First-principles data

When CaMg8Zn4 (I4/mmm) is calculated with r²SCAN, the resistivity–mean free path product along the worst axis is 16.9 ×10⁻¹⁶ Ω m².
When tetragonal LaAgIn2 (I4/mmm) is calculated with r²SCAN, the resistivity–mean free path product along the worst axis is 29.6 ×10⁻¹⁶ Ω m².